At the RPBE level, chalcopyrite CuAlS2 (110) shows an adsorption energy of H by RPBE of 0.60 eV.
According to RPBE, the (0001) face of palladium copper antimonide (Pd12Cu3Sb4) [No. 176] has an adsorption energy of H by RPBE of -0.39 eV, an adsorption energy of S by RPBE of -1.05 eV and an adsorption energy of H less that of S by RPBE of 0.66 eV.
According to RPBE, the (101) face of MnFeSn4 intermetallic [No. 83] (slab: large) has an adsorption energy of H by RPBE of 0.11 eV, an adsorption energy of S by RPBE of -0.69 eV and an adsorption energy of H less that of S by RPBE of 0.80 eV.
At the RPBE level, the (102) face of scandium nickel phosphide (ScNi4P3) [No. 123] shows an adsorption energy of H by RPBE of 0.32 eV, an adsorption energy of S by RPBE of -1.15 eV and an adsorption energy of H less that of S by RPBE of 1.47 eV.